Simulation summary

CsNaMoO4·2H2O [P212121], (010) surface, ending in half a plane of O over H, half a plane of O and MoOH | r²SCAN | occupied surface-state energy referenced to the valence band top: 0.83 eV | tensile surface stress τ averaged over in-plane directions: -0.2 N/m
InSiS₃ [P3̄1m, No. 162], (21̄1̄5) surface plane, outermost layer S (out of In₂S₆), subsurface 3 S (out of In₂S₆), Si, In₂S₃ (out of In₂S₆), Si, Si, In₂S₅ (out of In₂S₆) and Si | r2SCAN+rVV10 | occupied surface-state energy referenced to the valence band top: 0.93 eV | tensile surface stress τ averaged over in-plane directions: 0.2 N/m
K₃BAs₂ [C2/c, No. 15], (110) surface plane, outermost layer KAs, subsurface K | r2SCAN+rVV10 | occupied surface-state energy referenced to the valence band top: 0.12 eV | tensile surface stress τ averaged over in-plane directions: 0.1 N/m
Ba₇Nb(BO₃)₆ [R3̄, No. 148], (101̄0) surface plane, outermost layer 2 O, subsurface BaB₂O | r²SCAN | occupied surface-state energy referenced to the valence band top: 0.29 eV | empty surface state depth below EC: 0.17 eV | tensile surface stress τ averaged over in-plane directions: 0.4 N/m
YScO₂S [P4mm, No. 99], (100) surface plane, outermost layer half a layer of YO, subsurface ScOS | r²SCAN | occupied surface-state energy referenced to the valence band top: 0.60 eV | empty surface state depth below EC: 0.61 eV | tensile surface stress τ averaged over in-plane directions: 0.5 N/m
InMoO₄ [Cmmm, No. 65], (111) surface plane, outermost layer O, subsurface O and InMo | r2SCAN+U | occupied surface-state energy referenced to the valence band top: 0.18 eV | tensile surface stress τ averaged over in-plane directions: 1.1 N/m
manganese(II) phosphate [P2₁/c, No. 14], (102̄) surface plane, outermost layer O, subsurface MnO | r2SCAN+U | occupied surface-state energy referenced to the valence band top: 0.19 eV | tensile surface stress τ averaged over in-plane directions: 1.8 N/m
Sr₃Ta₂O₈ [C2/c, No. 15], (001) surface plane, outermost layer half a layer of Sr, subsurface O, O, Ta, O, O, Sr, O, O, Ta, O, O, 2 Sr and O | r²SCAN | occupied surface-state energy referenced to the valence band top: 0.20 eV | tensile surface stress τ averaged over in-plane directions: 0.7 N/m
CaCu2S2 [P-3m1], (0001) surface, ending in Cu over S | r²SCAN | occupied surface-state energy referenced to the valence band top: 0.29 eV | tensile surface stress τ averaged over in-plane directions: 0.2 N/m
monoclinic Y₂MoO₆, (010) surface plane, outermost layer 2 O, subsurface 2 O, 2 O and Y | r²SCAN | occupied surface-state energy referenced to the valence band top: 0.43 eV | tensile surface stress τ averaged over in-plane directions: 1.0 N/m
cesium tetrathiomolybdate [Pnma, No. 62], (101) surface plane, outermost layer 2 S, subsurface Cs | r2SCAN+rVV10 | occupied surface-state energy referenced to the valence band top: 0.46 eV | tensile surface stress τ averaged over in-plane directions: 0.0 N/m
SrZnSbF [P4/nmm], (101) surface, ending in Sb over ZnF | r²SCAN | occupied surface-state energy referenced to the valence band top: 0.23 eV | tensile surface stress τ averaged over in-plane directions: 0.5 N/m